DFT results

Formula & Space group & Method & Result \\
\hline
tetragonal BaEuF$_2$I$_2$ & P4mm & r2SCAN+U & Weiss constant θ -1.4 K \\
orthorhombic La$_3$O$_7$Tc & Cmcm & DFT (r2SCAN) & Weiss constant θ -140 K; highest magnon speed 27 km s⁻¹ \\